HSE12s run on wurtz-stannite MgCu2SiS4 finished: theoretical width of the largest electronic gap close to EF = 3.322 eV, theoretical energy of the lowest unoccupied state relative to the highest occupied state = 3.322 eV [observed: band gap = 3.2 eV (orthorhombic)]
vdW-DF-C09 run on Ba3CaFe2O9 in P-3m1, gallium-for-iron substitution (Ga_Fe), 1 of 6 replaced finished: theoretical width of the largest electronic gap close to EF = 0.688 eV, theoretical energy of the lowest unoccupied state relative to the highest occupied state = 0.000 eV
HSE06 run on FeBi2HfO6 in P2_1/c (remark: doubtful) finished: theoretical width of the largest electronic gap close to EF = 2.692 eV
sX-LDA run on zinc blende ZnS in F-43m, manganese-for-zinc substitution (Mn_Zn), 1 of 16 replaced finished: theoretical width of the largest electronic gap close to EF = 2.897 eV, theoretical energy of the lowest unoccupied state relative to the highest occupied state = 2.897 eV, M_tot per cell = 5 μB, max. atomic spin moment ms = 4.659 μB [observed: undoped ZnS (β, F-43m): band gap = 3.54 eV (300 K)]